tetragonal Nb₅Te₄ (I4/m), substitutional rhenium on the niobium site (12-fold site), 1 in 25
functional: r2SCAN
density of states within about 0.4 eV of the Fermi level: 0.481 states/eV per atom